First-principles data

Task: estimate the r2SCAN+rVV10 result for a Ti atom (bonded to 4 F, and to Ni of the surface) of intact adsorbed TiF4 on clean NiAl(110) slab (coverage = 1.08/nm2).
Answer: min. Ti-F bond distance 1.77 Å, largest bond length d(Ti–F) 2.00 Å, adsorbate–surface Ti–Ni bond length 2.24 Å and height relative to the topmost heavy atom of the surface before adsorption 2.0 Å